## t-HfO2:Al (P42/nmc) with 6.25% Al on the cation sublattice and 1.56% charge-compensating V_O on the O sublattice, epitaxial constraint: polar phase (111), biaxial strain +3%, orientation of lowest energy for this phase, 1 SQS, Hf30Al2O63
r2SCAN+rVV10 results
remark: the tetragonal cell is distorted, and is tetragonal only on average
average QTAIM atomic charge of Al: 2.58 e
average QTAIM atomic charge of Hf: 2.73 e
average QTAIM atomic charge of O: -1.38 e

## tetragonal (P42/nmc) ZrO2 with Al on 6.25% of the cation sites and Ta on 6.25% of the cation sites, stress-free, one quasi-random Zr28Al2Ta2O64 cell
r2SCAN+rVV10 results
average QTAIM atomic charge of Al: 2.59 e
average QTAIM atomic charge of Zr: 2.69 e
average QTAIM atomic charge of Ta: 3.04 e
average QTAIM atomic charge of O: -1.35 e

## wurtzite AlN with B on 4.17% of the cation sites, (0001) film at -1% biaxial strain, one quasi-random Al46B2N48 cell
r2SCAN+rVV10 results
average QTAIM atomic charge of Al: 2.50 e
average QTAIM atomic charge of B: 2.20 e
average QTAIM atomic charge of N: -2.49 e

## wurtzite Al0.67Sc0.33N with B on 16.7% of the cation sites, (0001) film at -3% biaxial strain, one quasi-random Al24Sc16B8N48 cell
r2SCAN+rVV10 results
average QTAIM atomic charge of Al: 2.49 e
average QTAIM atomic charge of Sc: 1.87 e
average QTAIM atomic charge of B: 2.24 e
average QTAIM atomic charge of N: -2.24 e

## a random wurtzite Al0.667Sc0.333N alloy
r²SCAN results
mean q_Bader(Al): 2.49 e
mean q_Bader(Sc): 1.89 e
mean q_Bader(N): -2.29 e

## wurtzite Al0.75Sc0.25N containing 2.08 at.% lutetium relative to total cations, 0 GPa, Al35Sc12LuN48 quasirandom supercell, single configuration
r2SCAN+rVV10 results
average QTAIM atomic charge of Al: 2.50 e
average QTAIM atomic charge of Sc: 1.88 e
average QTAIM atomic charge of Lu: 1.91 e
average QTAIM atomic charge of N: -2.33 e

## wz-AlN:Zn,Mo with 6.25% Zn and 2.08% Mo as percentages of all cation sites, 0 GPa, Al44Zn3MoN48 quasirandom supercell, single configuration
r2SCAN+rVV10 results
average QTAIM atomic charge of Al: 2.50 e
average QTAIM atomic charge of Zn: 1.10 e
average QTAIM atomic charge of Mo: 2.28 e
average QTAIM atomic charge of N: -2.41 e

## monoclinic (P21/c) ZrO2 with Al on 6.25% of the cation sites and compensating vacancies on 1.56% of the O sites, clamped to the polar phase's (001) plane at -1% biaxial strain, in its own lowest orientation, one quasi-random Zr30Al2O63 cell
r2SCAN+rVV10 results
average QTAIM atomic charge of Al: 2.59 e
average QTAIM atomic charge of Zr: 2.68 e
average QTAIM atomic charge of O: -1.36 e

## wurtzite Al0.83Sc0.17N containing 8.33 at.% indium relative to total cations, 0 GPa, Al36Sc8In4N48 quasirandom supercell, single configuration
r2SCAN+rVV10 results
average QTAIM atomic charge of Al: 2.49 e
average QTAIM atomic charge of In: 1.54 e
average QTAIM atomic charge of Sc: 1.89 e
average QTAIM atomic charge of N: -2.31 e

## AlN in the NaCl (B1) structure containing 8.33% neodymium on the metal sites, 0 GPa, Al44Nd4N48 quasirandom supercell, single configuration
r2SCAN+rVV10 results
average QTAIM atomic charge of Al: 2.52 e
average QTAIM atomic charge of Nd: 1.87 e
average QTAIM atomic charge of N: -2.47 e

## wurtzite AlN with Mg on 4.17% of the cation sites and Si on 4.17% of the cation sites, stress-free, one quasi-random Al44Mg2Si2N48 cell
r2SCAN+rVV10 results
average QTAIM atomic charge of Al: 2.50 e
average QTAIM atomic charge of Mg: 1.69 e
average QTAIM atomic charge of Si: 3.15 e
average QTAIM atomic charge of N: -2.49 e

## wz-AlN:Mg,Zr with 12.5% Mg and 12.5% Zr as percentages of all cation sites, 0 GPa, Al36Mg6Zr6N48 quasirandom supercell, single configuration
r2SCAN+rVV10 results
average QTAIM atomic charge of Al: 2.50 e
average QTAIM atomic charge of Zr: 2.29 e
average QTAIM atomic charge of Mg: 1.70 e
average QTAIM atomic charge of N: -2.37 e

## B3-type AlN with In at 16.7% cation-site occupancy, 0 GPa, Al40In8N48 quasirandom supercell, single configuration
r2SCAN+rVV10 results
average QTAIM atomic charge of Al: 2.49 e
average QTAIM atomic charge of In: 1.52 e
average QTAIM atomic charge of N: -2.33 e

## monoclinic (P21/c) HfO2 with Al on 3.12% of the cation sites and Nb on 3.12% of the cation sites, stress-free, one quasi-random Hf30AlNbO64 cell
r2SCAN+rVV10 results
average QTAIM atomic charge of Al: 2.60 e
average QTAIM atomic charge of Hf: 2.72 e
average QTAIM atomic charge of Nb: 2.88 e
average QTAIM atomic charge of O: -1.36 e

## Al0.67Sc0.33N:La (8.33 cat%), layered hexagonal structure with the layers fixed flat, on a wurtzite-phase (0001) template at -2% epitaxial strain, single quasirandom Al28Sc16La4N48 supercell
r2SCAN+rVV10 results
average QTAIM atomic charge of Al: 2.50 e
average QTAIM atomic charge of Sc: 1.84 e
average QTAIM atomic charge of La: 1.71 e
average QTAIM atomic charge of N: -2.21 e

## polar orthorhombic (Pca21) ZrO2 with Al on 6.25% of the cation sites, compensating vacancies on 1.56% of the O sites and uncompensated vacancies on 1.56% of the O sites, stress-free, one quasi-random Zr30Al2O62 cell
r2SCAN+rVV10 results
average QTAIM atomic charge of Al: 2.59 e
average QTAIM atomic charge of Zr: 2.65 e
average QTAIM atomic charge of O: -1.36 e

## sphalerite-type AlN with 2.08% Mg occupancy of the cation sites and 2.08% O occupancy of the anion sites, 0 GPa, Al47MgN47O quasirandom supercell, single configuration
r2SCAN+rVV10 results
average QTAIM atomic charge of Al: 2.49 e
average QTAIM atomic charge of Mg: 1.69 e
average QTAIM atomic charge of N: -2.49 e
average QTAIM atomic charge of O: -1.78 e

## AlN:Mg,Ta (16.7 and 8.33 cat%, respectively), layered hexagonal structure with the layers fixed flat, 0 GPa, Al36Mg8Ta4N48 quasirandom supercell, single configuration
r2SCAN+rVV10 results
average QTAIM atomic charge of Al: 2.52 e
average QTAIM atomic charge of Mg: 1.71 e
average QTAIM atomic charge of Ta: 2.56 e
average QTAIM atomic charge of N: -2.39 e

## Al0.75Sc0.25N:Y (12.5 cat%), layered hexagonal structure with the layers fixed flat, 0 GPa, Al30Sc12Y6N48 quasirandom supercell, single configuration
r2SCAN+rVV10 results
average QTAIM atomic charge of Al: 2.50 e
average QTAIM atomic charge of Y: 1.95 e
average QTAIM atomic charge of Sc: 1.88 e
average QTAIM atomic charge of N: -2.28 e

## Al0.83Sc0.17N in the NaCl (B1) structure containing 4.17% lanthanum on the metal sites, 0 GPa, Al38Sc8La2N48 quasirandom supercell, single configuration
r2SCAN+rVV10 results
average QTAIM atomic charge of Al: 2.52 e
average QTAIM atomic charge of Sc: 1.89 e
average QTAIM atomic charge of La: 1.75 e
average QTAIM atomic charge of N: -2.38 e

## charge-compensated Al/Si co-doped polar orthorhombic HfO2 (Pca2_1) with Al on 12.5% and Si on 6.25% of cation sites and vacancies on 3.12% of O sites, 0 GPa, Hf26Al4Si2O62 quasirandom supercell, single configuration
r2SCAN+rVV10 results
average QTAIM atomic charge of Al: 2.59 e
average QTAIM atomic charge of Hf: 2.72 e
average QTAIM atomic charge of Si: 3.31 e
average QTAIM atomic charge of O: -1.41 e

## AlN:Sc (33.3 cat%), layered hexagonal structure with the layers fixed flat, on a wurtzite-phase (0001) template at +2% epitaxial strain, single quasirandom Al32Sc16N48 supercell
r2SCAN+rVV10 results
average QTAIM atomic charge of Al: 2.52 e
average QTAIM atomic charge of Sc: 1.86 e
average QTAIM atomic charge of N: -2.30 e

## AlN:Sc (45.8 cat%), layered hexagonal structure with the layers fixed flat, 0 GPa, Al26Sc22N48 quasirandom supercell, single configuration
r2SCAN+rVV10 results
average QTAIM atomic charge of Al: 2.51 e
average QTAIM atomic charge of Sc: 1.88 e
average QTAIM atomic charge of N: -2.22 e

## monoclinic (P21/c) Hf0.5Zr0.5O2 with Al on 3.12% and Sc on 3.12% of cation sites and compensating vacancies on 1.56% of O sites, 0 GPa, Hf15Zr15AlScO63 quasirandom supercell, single configuration
r2SCAN+rVV10 results
average QTAIM atomic charge of Al: 2.59 e
average QTAIM atomic charge of Hf: 2.72 e
average QTAIM atomic charge of Zr: 2.68 e
average QTAIM atomic charge of Sc: 2.12 e
average QTAIM atomic charge of O: -1.36 e

## wurtzite AlN with Zn on 4.17% of the cation sites and Ge on 4.17% of the cation sites, stress-free, one quasi-random Al44Zn2Ge2N48 cell
r2SCAN+rVV10 results
average QTAIM atomic charge of Al: 2.50 e
average QTAIM atomic charge of Zn: 1.09 e
average QTAIM atomic charge of Ge: 2.07 e
average QTAIM atomic charge of N: -2.42 e

## wurtzite AlN with Lu on 8.33% of the cation sites, (0001) film at +2% biaxial strain, one quasi-random Al44Lu4N48 cell
r2SCAN+rVV10 results
average QTAIM atomic charge of Al: 2.49 e
average QTAIM atomic charge of Lu: 1.95 e
average QTAIM atomic charge of N: -2.45 e

## wurtzite Al0.75Sc0.25N with Mg on 2.08% of the cation sites and Hf on 2.08% of the cation sites, stress-free, one quasi-random Al34Sc12HfMgN48 cell
r2SCAN+rVV10 results
average QTAIM atomic charge of Al: 2.49 e
average QTAIM atomic charge of Sc: 1.89 e
average QTAIM atomic charge of Mg: 1.69 e
average QTAIM atomic charge of Hf: 2.35 e
average QTAIM atomic charge of N: -2.32 e

## wurtzite AlN with Zn on 8.33% of the cation sites and Ti on 8.33% of the cation sites, (0001) film at -3% biaxial strain, one quasi-random Al40Zn4Ti4N48 cell
r2SCAN+rVV10 results
average QTAIM atomic charge of Al: 2.50 e
average QTAIM atomic charge of Zn: 1.10 e
average QTAIM atomic charge of Ti: 2.03 e
average QTAIM atomic charge of N: -2.35 e

## wurtzite Al0.83Sc0.17N with Gd on 2.08% of the cation sites, stress-free, one quasi-random Al39Sc8GdN48 cell
r2SCAN+rVV10 results
average QTAIM atomic charge of Al: 2.50 e
average QTAIM atomic charge of Gd: 1.84 e
average QTAIM atomic charge of Sc: 1.88 e
average QTAIM atomic charge of N: -2.38 e